Simulation summary

We ran DFT (LDA) on trigonal Ga5Al3Te8 (gallium aluminum telluride) (No. 156) and found that its volume is 29 Å³ per atom.
We ran Tersoff (force field) on tetragonal Si5C (No. 119) (remark: doubtful: it relaxed to a cell whose proportions differ from the given one's by over 8%) and found that its volume is 16 Å³ per atom.
We ran PBE+U on rhombohedral Eu2Zn15Ge2 (europium zinc germanide) (No. 166) and found that its volume is 17 Å³ per atom.
When rhombohedral ScCdInO4 (scandium cadmium indium oxide) (No. 160) (at a pressure of 7.5 GPa) is calculated with SevenNet-0 (machine-learned potential), the volume is 14 Å³ per atom.